When Co4Pd5PtNi2 (P1) (P1 order with 25% unlike pairs) is calculated with r2SCAN+rVV10 (remark: doubtful: it includes the strain energy of another functional's geometry), the energy relative to the P1 order with 40% unlike pairs is -10.36 meV/atom.